Calculated properties

Li₄Ge₅O₁₂ (P1̄); r2SCAN+rVV10; formation energy -2.1 eV per atom
LuIn₃Al₈Sb₁₂ (101) (P1); r²SCAN; surface energy 0.6 J/m²